| Compound | Symmetry | Theory | Absorption cross section per unit volume of a small sphere in water from 400 to 700 nm [μm²/μm³] | Absorption cross section per unit volume of a small sphere in water from 700 to 1350 nm [μm²/μm³] |
|---|---|---|---|---|
| CuMg₂Si₂ | C2/m | r2SCAN meta-GGA | 8.0 | 6.6 |
| Eu (europium) | Cmme | r2SCAN meta-GGA | 36 | 6.7 |
| IrPd₂Sb₆ | P3̄1m | r2SCAN meta-GGA | 10 | 3.4 |
| In₈Mg₄Ni₃ | P4̄m2 | r2SCAN meta-GGA | 12 | 2.2 |
| BaGa₂SnZn | Imm2 | r2SCAN meta-GGA | 12 | 4.5 |
| Co₂Se₃ (cobalt sesquiselenide) | R3̄c | r2SCAN meta-GGA | 11 | 4.0 |
| La₄Mg | I4/m | r2SCAN meta-GGA | 16 | 3.2 |
| Y3Ge3Si2 | P-62m | r2SCAN meta-GGA | 13 | 4.9 |
| TiFe3 | Fm-3m | r2SCAN meta-GGA | 11 | 5.8 |
| Ge₂IrLa₆ | P6̄2m | r2SCAN meta-GGA | 16 | 5.9 |
| Pt3In7 | Im-3m | r2SCAN meta-GGA | 13 | 4.6 |
| GeLuNi | Pnma | r2SCAN meta-GGA | 16 | 7.1 |
| La3Pt4Ga2 | C2/m | r2SCAN meta-GGA | 19 | 6.0 |
| LaY2Au6 | Immm | r2SCAN meta-GGA | 23 | 6.8 |
| MgPd₃ | Pmmn | r2SCAN meta-GGA | 18 | 5.3 |
| Mg₃Ni₂Si₄ | C2/m | r2SCAN meta-GGA | 12 | 6.6 |
| Cu₂Fe | I4/mmm | r2SCAN meta-GGA | 22 | 4.1 |
| Au₅Cu₆Zn | Immm | r2SCAN meta-GGA | 30 | 0.99 |
| Ca₂GaMg₃Pt₂ | Cm | r2SCAN meta-GGA | 27 | 5.2 |
| ClGa₄La₃ | I4/mcm | r2SCAN meta-GGA | 15 | 4.8 |
| YRh2Zn3 | Cmcm | r2SCAN meta-GGA | 21 | 5.5 |
| Heusler AlRu₂Ta | Fm3̄m | r2SCAN meta-GGA | 5.1 | 1.5 |
| BaZrZnAs3 | P21/m | r²SCAN+rVV10 | 16 | 7.2 |
| DyFe₂Ge₂ | I4/mmm | r2SCAN meta-GGA | 18 | 5.7 |
| IrLa₂Zn | Amm2 | r2SCAN meta-GGA | 17 | 6.5 |
| Ge₂Ni₂Y₃ | Immm | r2SCAN meta-GGA | 22 | 5.8 |
| AgLu₂Os | Fm3̄m | r2SCAN meta-GGA | 18 | 4.7 |
| Ga₄InLa₅ | P4/mmm | r2SCAN meta-GGA | 16 | 3.5 |
| AuGeSc | P6̄m2 | r2SCAN meta-GGA | 11 | 3.0 |
| LaY3 | P63/mmc | r2SCAN meta-GGA | 18 | 5.8 |
| NiPd₃Ti | C2/m | r2SCAN meta-GGA | 9.2 | 3.5 |
| In₄La₂Mg₃ | Cmce | r2SCAN meta-GGA | 17 | 4.1 |